Computed values

r²SCAN gives InGa4P2As3 (space group I-4m2) a lattice constant a of 4.003 Å and a lattice constant c of 28.45 Å.

r²SCAN gives Sr incorporated on the Ba sublattice in BaB6 (barium hexaboride) (space group Pm-3m) (site fraction 1/4) a lattice constant a of 4.250 Å, a mean distance from the doped site to its 24 nearest neighbours of 3.127 Å and a change in volume per atom of -1.280 %.

r²SCAN gives AgCsSiAs2 (space group C2/m) a lattice constant a of 6.192 Å, a lattice constant b of 13.92 Å and a lattice constant c of 6.886 Å.

r²SCAN gives Zn incorporated on the Al sublattice in AlRu4Ta3 (space group P4/mmm) (site fraction 1/4) a lattice constant a of 3.083 Å, a lattice constant c of 12.77 Å, a mean distance from the doped site to its 8 nearest neighbours of 2.664 Å and a change in volume per atom of -0.053 %.

r²SCAN predicts that AlGa5N5As (space group P3) has a lattice constant a of 5.725 Å and a lattice constant c of 5.362 Å.

PBEsol gives Al2Mn3B2 (space group Cmmm) a lattice constant a of 2.855 Å, a lattice constant b of 17.11 Å, a lattice constant c of 2.815 Å, a density of 5.804 g/cm³, a mean distance to the nearest neighbour of 2.107 Å and a shortest distance between two atoms of 1.736 Å.

r²SCAN gives Pt3YAs (space group I4mm) a lattice constant a of 4.024 Å and a lattice constant c of 11.28 Å.

PBEsol gives As substituting for S (site 2 of 2) in YAgS2 (space group P212121) (1 in 16) a lattice constant a of 4.056 Å, a lattice constant b of 6.447 Å, a lattice constant c of 13.12 Å, a mean distance from the doped site to its 5 nearest neighbours of 2.711 Å and a change in volume per atom of 1.044 %.

PBEsol gives Ge incorporated on the Bi sublattice in BiMnNa (space group P4/nmm) (site fraction 1/8) a lattice constant a of 4.330 Å, a lattice constant c of 7.588 Å, a mean distance from the doped site to its 4 nearest neighbours of 2.515 Å and a change in volume per atom of -3.123 %.

r²SCAN gives PtPd5Ag4 (space group P4/mmm) a lattice constant a of 2.792 Å and a lattice constant c of 20.25 Å.

r²SCAN gives ordered GaP0.8Sb0.2 (space group I-4) a lattice constant a of 8.820 Å and a lattice constant c of 5.584 Å.

r²SCAN predicts that In2Zn3Ge3N8 (space group Cmm2) has a lattice constant a of 6.514 Å, a lattice constant b of 6.595 Å and a lattice constant c of 9.376 Å.

r²SCAN predicts that Ge incorporated on the C sublattice (site 3 of 8) in 24R-silicon carbide (12.5% Ge-doped) has a lattice constant a of 3.098 Å, a lattice constant c of 64.79 Å, a mean distance from the doped site to its 4 nearest neighbours of 2.406 Å and a change in volume per atom of 8.539 %.

r²SCAN predicts that Zn2LaBaSi2 (space group P-3m1) has a lattice constant a of 4.271 Å, a lattice constant c of 9.346 Å, a density of 5.210 g/cm³, a mean distance to the nearest neighbour of 2.775 Å and a shortest distance between two atoms of 2.466 Å.

r²SCAN predicts that Au incorporated on the Zn sublattice in cubic zinc sulfide (3.7% Au-doped) has a lattice constant a of 5.399 Å, a mean distance from the doped site to its 4 nearest neighbours of 2.452 Å and a change in volume per atom of 0.554 %.

r²SCAN predicts that As incorporated on the P sublattice (next to 3 Ti and 3 V) in V3TiC2P2 (space group P3m1) (site fraction 1/8) has a lattice constant a of 3.098 Å, a lattice constant c of 11.03 Å, a mean distance from the doped site to its 6 nearest neighbours of 2.511 Å and a change in volume per atom of 0.761 %.